Simulation summary

LuMg2Ga2 (No. 139), element: Lu; PBEsol, harmonic; single-axis r.m.s. vibration amplitude of lutetium at 298 K calculated with the PBEsol functional 0.105 angstrom